## Ru₃₀Si₄₅O₂₅ as a non-crystalline solid, melt-and-quench method
DFT-PBEsol results
remark: its elements have begun to separate, so it may depend on the cell's size; a learned potential made the glass
shortest d(O–O): 2.39 Å
shortest O–Ru distance: 2.09 Å
shortest O–Si distance: 1.59 Å
shortest d(Ru–Ru): 2.48 Å
shortest Ru–Si distance: 2.22 Å
shortest d(Si–Si): 2.34 Å